formula & theory & shortest bond from adsorbate C to surface Mo [Å] & longest C-C bond length within the adsorbate [Å] \\
\hline
CHCHCHCHCCH/Mo(111) adsorption system & rev-vdW-DF2 & 2.16 & 1.46 \\